Calculated properties

| formula | symmetry | functional | result |
|---|---|---|---|
| Pu6VO12 | P-1, #2 | r2SCAN+U | Pu-6d N(EF) per eV per Pu atom 0.021; Pu-5f N(EF) per eV per Pu atom 1.39; V-3d N(EF) per eV per V atom 0.10; O-2p N(EF) per eV per O atom 0.039 |
| Y2Sc4Au3C3 | C2/c, #15 | r²SCAN | Y-4d N(EF) per eV per Y atom 0.78; Sc-3d N(EF) per eV per Sc atom 0.74; Au-5d N(EF) per eV per Au atom 0.061; C-2p N(EF) per eV per C atom 0.13 |